DFT results

- monoclinic HfO2 (P21/c), C on O's site next to S on O's site, charge -1, spin 1/2, on the O site with 4 Hf at a mean 2.20 Å and the O site with 3 Hf at a mean 2.08 Å, about C1 symmetry, nucleus: C with 4 Hf at 2.17 to 2.26 Å and 1 S at 2.39 Å, part of the defect and with the most spin: HSE06 (remark: this charge is never the stable one) A(¹³C) principal value (smallest in magnitude) 1.13 MHz, ¹³C hyperfine principal value A2 (intermediate in magnitude) 1.68 MHz, principal ¹³C hyperfine coupling constant of largest magnitude 138 MHz, core polarisation term of the ¹³C isotropic HFCC -52.6 MHz